r2SCAN+rVV10 gives the reaction SiHCl3(g) → SiHCl2* + Cl* (dissociative adsorption; SiHCl2 goes to the Sn atom and Cl to the Si atom) at the two atoms of one dimer (bare Si and bare Sn) on otherwise H-covered Si(001)-2×1 (2.36 nm² cell) an interatomic distance of the newly created Si-Sn bond in the reaction product of 2.57 Å and an interatomic distance of the newly created Cl-Si bond in the reaction product of 2.08 Å.
RPBE ΔSCF on r2SCAN+rVV10 geometries gives a surface Rh atom (bonded to 9 Rh, and to O of the adsorbate; 0.1 Å above the adsorbate-free surface's top heavy atom) beside intact adsorbed EtCOOH on pristine Rh(111) (adsorbed at an areal density of 1.01/nm²) (remark: its lab check passed, but had no case like this) a Rh 3d5/2 BE (vs. E_F, one-point calibration to experiment) of 307.07 eV and a Rh 3d5/2 core-level shift with respect to the substrate line of -0.15 eV.
rev-vdW-DF2 predicts that a single B-for-Rh substitution 0.2 Å under the mixed Al–Rh termination of RhAl(110) has a height of the boron atom over the uppermost atoms of the pristine surface of -0.42 Å, an off-centre displacement of the boron atom of 0.59 Å, a nearest-neighbor B–Rh distance of 2.16 Å, a nearest-neighbor B–Al distance of 2.21 Å, a Bader charge on B of -0.98 e and a largest host-lattice atomic displacement u_max of 0.31 Å.
HSE06 (relaxed in HSE06) predicts that Cl occupying the oxygen site in amorphous 1:1:4 In-Ga-Zn oxide (relative to half a molecule each of Cl2 and O2, electron chemical potential at the CBM, O site with original nearest neighbours Ga at 1.85, 1.85 Å and Zn at 1.92 Å) (remark: a learned potential made the glass; not checked against measurements; one site in one model) has a formation energy of the defect in the +1 charge state of 2.45 eV.